Calculated properties

We ran DFT-PBEsol on rhombohedral Li₂TlAsI₆ (space group R-3, rhombohedral) and found that its calculated bandgap energy is 1.81 eV. We ran r²SCAN+D3(BJ) on antimony substituting for selenium (Sb(Se)) (site 4 of 5) in trigonal Zr₂Pt₃Se₁₀ (space group P-3m1, trigonal) (1 in 30) and found that its density of states within about 0.4 eV of the Fermi energy is 0.175 states/eV per atom. We ran SCAN0 on monoclinic ZnGa₂Po₂Te₂ (space group C2, monoclinic) (remark: doubtful: it includes the strain energy of another functional's geometry) and found that its alloy formation enthalpy from the Fmm2 parent compounds ZnGa₂Po₄ and ZnGa₂Te₄ is 0.836 meV atom⁻¹. When triclinic ordered Hf₀.₅Zr₀.₅I₀.₅Br₁.₅Cl (space group P1, triclinic) is calculated with MACE-MPA-0 (machine-learned potential) (remark: doubtful: it includes the strain energy of another functional's geometry), the heat of formation is -1.56 eV atom⁻¹. We ran DFT-HSE06 on a (001) slab of cubic TlCl (thallium chloride) (space group Fm-3m, cubic) (12.7 Å film) and found that its conduction band minimum below the vacuum level is 2.17 eV. We ran DFT-PBEsol on a neutral missing magnesium atom (v(Mg)) (site 2 of 3) in tetragonal ordered BaMg₂In₁.₅Ga₀.₅ (space group P-4m2, tetragonal) (30-atom cell) (remark: doubtful: the average over energy may be far from the value at the Fermi level itself, and can even change the other way) and found that its density of states within about 0.4 eV of the Fermi energy is 0.591 states/eV per atom. When a (11-20) slab of trigonal CdHgZnTe₃ (space group P3m1, trigonal) (9.0 Å film) is calculated with r²SCAN+D3(BJ), the conduction band minimum below the vacuum level is 3.87 eV. When orthorhombic MoSeTe (space group Imm2, orthorhombic) is calculated with rVV10, the cell volume per atom is 24.0 Å³ per atom. We ran DFT-PBEsol on tetragonal La₅Ag₄Cu (space group P4/mmm, tetragonal) and found that its density of states within about 0.4 eV of the Fermi energy is 1.071 states/eV per atom. We ran DFT-HSE06 on a (100) slab of orthorhombic Mg₂PtPd₃ (space group Cmmm, orthorhombic) (4.0 Å film) (remark: doubtful) and found that its density of states within about 0.2 eV of the Fermi energy is 0.367 states/eV per atom. We ran DFT (LDA) on sulfur substituting for nitrogen (S(N)) (site 2 of 3) in monoclinic SrZnC₂N₄ (space group P2₁/m, monoclinic) (1 in 16) (remark: doubtful: it includes the strain energy of another functional's geometry) and found that its substitution energy E_sub is 2.45 eV. When Sc3PtGa5 (space group P-62m) is calculated with HSEsol, the calculated bandgap energy is 0.00 eV. When silicon substituting for arsenic (Si(As)) in monoclinic AlB₃P₃As (space group Pm, monoclinic) (1 in 8) is calculated with DFT-HSE06 (remark: doubtful: it includes the strain energy of another functional's geometry), the substitution energy E_sub is 1.12 eV. When the (10-10) surface of LaAgAl4Ge2 (space group R-3m) (6.1 Å film) is calculated with DFT (LDA) (remark: doubtful), the density of states within about 0.2 eV of the Fermi energy is 0.331 states/eV per atom. We ran DFT-HSE06 on hexagonal Ta₄CN₃ (space group P-6m2, hexagonal) (remark: doubtful: it includes the strain energy of another functional's geometry) and found that its heat of formation is -1.05 eV atom⁻¹. We ran MACE-MPA-0 (machine-learned potential) on TaNbN (space group P-3m1) and found that its compression modulus is 280 GPa. We ran DFT (LDA) on a (100) slab of orthorhombic ordered Cd₀.₆Zn₀.₄S₀.₆Se₀.₄ (space group Imm2, orthorhombic) (6.0 Å film) and found that its VBM depth below vacuum is 5.67 eV. We ran DFT-PBEsol on Zr substituting for Ti in MoSi2-type Ti2Pd (space group I4/mmm) (1 in 18) and found that its substitution energy E_sub is 0.20 eV. We ran HISS on the (101) surface of MgZr4Cu (space group P4/mmm) (12.1 Å film) (remark: doubtful: it includes the strain energy of another functional's geometry) and found that its surface energy per unit area is 1.91 J m-2. When monoclinic YSb₇ (space group Cm, monoclinic) (middle pair) is calculated with r²SCAN+D3(BJ)-ATM+SOC (remark: doubtful: it includes the strain energy of another functional's geometry), the binding energy E_b of the defect pair (negative for attraction) is -0.463 eV. We ran DFT-PBEsol on a slab cut parallel to the (110) plane of AuAg₈ (about 12 Å thick ({100} on the underlying cubic axes), with Cd for the outermost Ag) and found that its work function φ is 4.20 eV. When cubic TiPd₂In (space group Fm-3m, cubic) is calculated with DFT-PBEsol, the cell volume per atom is 16.1 Å³ per atom. We ran TM on a (11-20) slab of hexagonal BaCuSi (space group P-6m2, hexagonal) (10.3 Å film) and found that its density of states within about 0.2 eV of the Fermi energy is 0.754 states/eV per atom. When LaZnAsN (space group R3m) is calculated with DFT-PBEsol, the density of states within about 0.2 eV of the Fermi energy is 0.844 states/eV per atom, the mean Fermi velocity ⟨v_F⟩ is 2.615 10⁵ m/s, the Voigt–Reuss–Hill shear modulus is 22.63 GPa, the Young's modulus (Voigt–Reuss–Hill average) is 61.99 GPa, the C11 is 117.0 GPa and the C12 is 90.55 GPa. We ran DFT-PBEsol on a (101) film of RuCo4Al5 (about 11 Å thick ({510} on the underlying cubic axes), with Ge for the outermost Al) and found that its magnetic moment is 0.14 μ_B/atom. When arsenic substituting for phosphorus (As(P)) (site 1 of 2) in orthorhombic In₂Al₂NP₃ (space group Pmm2, orthorhombic) (1 in 12) is calculated with SevenNet-0 (machine-learned potential), the substitution energy E_sub is 0.26 eV. When iron substituting for manganese (Fe(Mn)) in a sheet of MnS₂ (manganese disulfide) (25% Fe) is calculated with DFT-PBEsol, the work function φ is 5.65 eV. We ran DFT (LDA) on a (010) slab of monoclinic InGa₂AsSb₂ (space group Cm, monoclinic) (8.6 Å film) and found that its conduction band minimum below the vacuum level is 3.98 eV. We ran HSE03 on a (001) slab of B1 chromium nitride (18.2 Å film) (remark: not the ground state) and found that its largest atomic spin magnetic moment is 2.932 μB. When the neutral argon interstitial (Arᵢ) in monoclinic MgZnGa (space group C2/m, monoclinic) (24-atom cell) is calculated with DFT-r2SCAN, the largest displacement magnitude among host-lattice atoms is 1.187 Å. When Ta3TiMo5 (space group Cm) is calculated with DFT-PBEsol, the density of states within about 0.4 eV of the Fermi energy is 0.790 states/eV per atom and the alloy formation enthalpy from the Fmmm parent compounds Ti₄Mo₅ and Ta₄Mo₅ is -0.111 meV atom⁻¹. When a neutral native iodine interstitial (Iᵢ) in rhombohedral Ra₂AsI (space group R-3m, rhombohedral) (28-atom cell) is calculated with TASK, the net μ_spin per cell is 1 μB.